CuAu-ordered AsGa2Sb [P-4m2, no. 115] was studied in PET-OMat-S (machine-learned potential), where its elastic modulus C44 equals 42.03 GPa, its isotropic Poisson ratio (VRH) equals 0.236, its Vickers hardness (empirical model) equals 4.958 GPa, its speed of sound (longitudinal, polycrystalline) equals 4.279 km s⁻¹, its transverse elastic wave velocity in the polycrystal equals 2.514 km s⁻¹ and its θ_D^el equals 277.0 K.
Ba2RuTaO6 [P4/mmm] (+1% biaxial strain in the (001) plane) was studied in DFT-HSE06, where its magnetic moment equals 0.11 Bohr magnetons per atom.